crystal & symmetry & system & method & remark & result \\
\hline
Al$_{6}$IrRuFe$_{4}$ & I4/mmm & - & SevenNet-l3i5 (machine-learned potential) & - & arithmetic mean of the Voigt and Reuss shear moduli 98.40 GPa; Hill-averaged Young's modulus 256.1 GPa; highest phonon frequency at q = 0 for the cell used in the calculation 391.7 1/cm; isotropic Poisson ratio (VRH) 0.301; longitudinal sound velocity v$_{l}$ (polycrystalline) 6.735 km/s; speed of sound (shear waves, polycrystal) 3.593 km/s \\
In2Al2PSb2As & Pmm2 & - & r2SCAN+D4 & doubtful & electron band mass 0.15 m₀ \\
InPdSb & Fmmm & - & HSE06 hybrid DFT & - & calculated bandgap energy 0.00 eV \\
Mg2NbPd3 & P4/mmm & - & HSE06 hybrid DFT & - & formation enthalpy -0.67 eV/atom \\
NaLiTa2S4 & P-3m1 & - & GGA-PBEsol & - & formation enthalpy -1.31 eV/atom \\
ScGe & Cmcm & - & PET-OMAD-S (machine-learned potential) & without LO-TO splitting & highest-frequency Γ mode without LO–TO splitting 268 1/cm \\
Sn$_{2}$AgBr$_{5}$ & C2/c & - & DFT-LDA & doubtful: it includes the strain energy of another functional's geometry & formation enthalpy -0.91 eV/atom \\
Al$_{2}$MoTi$_{5}$C$_{4}$ & P$\bar{3}$m1 & - & PBEsol+DMFT & - & long-time d-shell moment in the paramagnet (maximum over sites) 0.068 Bohr magnetons; largest instantaneous d-shell magnetic moment 1.720 Bohr magnetons; m*/m$_{band}$ 1.097 \\
cubic antiperovskite Ca3GeO & Pm-3m & at 2 GPa & MACE-MPA-0 (machine-learned potential) & without LO-TO splitting & highest-frequency Γ mode without LO–TO splitting 341 1/cm \\
Al$_{4}$Au$_{4}$Sc$_{2}$YLa & C2/m & on the lattice of LaYSc2Au4Ga4 & HSE06 hybrid DFT & - & calculated bandgap energy 0.00 eV \\
ordered Sn$_{0.5}$Ge$_{0.5}$ & P3m1 & at 1.5 GPa & SCAN & - & DOS within ~0.2 eV of E$_{F}$ 0.136 states/eV per atom \\
TaNaF$_{6}$ & Fm$\bar{3}$m & - & LDA (VWN) & - & calculated bandgap energy 6.51 eV \\
PbZn$_{2}$O$_{4}$ & Fd$\bar{3}$m & - & HSE06 hybrid DFT & - & electron band mass 0.17 m₀ \\
RbAsF4 & C2 & - & HSE06+BSE & - & E$_{b}$^exc of the direct-exciton ground state 2.228 eV; energy of the lowest optically active exciton 4.065 eV; refractive index at 589 nm including excitonic effects 1.606 \\
La2Co4Ge3As & Amm2 & on the lattice of La2Co4Sb3As & r2SCAN meta-GGA & - & average nearest-neighbor distance 2.595 Å; average Ge-site bond length (4 nearest neighbors) 2.404 Å \\
Zn$_{2}$K$_{3}$RbAs$_{2}$H$_{2}$ & Pm & -3.6% uniaxial strain along [001], other dimensions held & GW (G0W0 from PBEsol) & - & calculated E$_{g}$ (direct) 2.771 eV \\